bare Pnma-NiSi(010) (shortest cell edge along b), surface Ni atom (bonded to H and 4 Si, and to Si of the adsorbate; 0.1 Å above the adsorbate-free surface's top heavy atom) beside reacted SiH3 (split into SiH2 (on Ni and Si) and H (on Si)), 0.89 nm⁻² coverage by r2SCAN+rVV10 (remark: the thin slab distorts; the surface is metastable, as it has a lower form; other products may be lower) => length of the Ni–H bond 1.68 Å, minimum bond distance r_min(Ni–Si) 2.26 Å, longest Ni–Si bond 2.32 Å, interatomic distance of the Ni-Si bond (substrate to adsorbate) 2.52 Å
bare NiAl(110), surface Ni atom (bonded to H, 6 Al and 4 Ni, and to Si of the adsorbate; level with the adsorbate-free surface's top heavy atom; one of 2 alike) beside intact adsorbed SiH3(NMe2), coverage 1.08 per nm² by r2SCAN+rVV10 => length of the Ni–H bond 1.54 Å, minimum bond distance r_min(Ni–Al) 2.50 Å, longest Ni–Al bond 2.63 Å, shortest Ni–Ni bond length 2.85 Å, Ni-Ni bond length (max) 2.91 Å, interatomic distance of the Ni-Si bond (substrate to adsorbate) 2.26 Å